Computed values

With scalar-relativistic LDA, we obtain for a pair of neutral Tc and Re atoms in vacuum (most stable electronic state found, E = 0 for the dissociated atoms) (remark: not checked against measurements; lacks spin-orbit coupling, which matters here) an interaction energy (1.1 Å apart) of 128.4 eV, an interaction energy (1.2 Å apart) of 74.31 eV, an interaction energy (1.3 Å apart) of 40.94 eV, an interaction energy (1.4 Å apart) of 20.55 eV, an interaction energy (1.5 Å apart) of 8.269 eV and an interaction energy (1.6 Å apart) of 1.058 eV.
With scalar-relativistic Hartree-Fock, we obtain for a pair of neutral Ta and Pb atoms in vacuum (most stable electronic state found, E = 0 for the dissociated atoms) (remark: not checked against measurements; lacks spin-orbit coupling, which matters here) an interaction energy (1.2 Å apart) of 148.5 eV, an interaction energy (1.3 Å apart) of 99.56 eV, an interaction energy (1.4 Å apart) of 67.35 eV, an interaction energy (1.5 Å apart) of 45.84 eV, an interaction energy (1.6 Å apart) of 31.35 eV and an interaction energy (1.8 Å apart) of 14.77 eV.